Crystal	Space group	Theory	Effective mass of electrons [m₀]
Mg2Ta2VO8	C2/c	r2SCAN+U	4.00
Cu2SO4	Fddd	r2SCAN+rVV10	0.85
beta-AuSe	-	HSE06 + spin-orbit coupling	0.21
Li2WBr6 (lithium tungsten bromide)	R-3	r2SCAN+U+rVV10	1.80
Pr2Mn2O3Se2	I4/mmm	r2SCAN meta-GGA	0.86
O3-NaScO2	R-3m	r2SCAN meta-GGA	1.20
CsNiPO4·6H2O	F-43m	r2SCAN+U	6.60
Ag2Bi2Al2S3Cl8	P-62c	r2SCAN+rVV10	0.59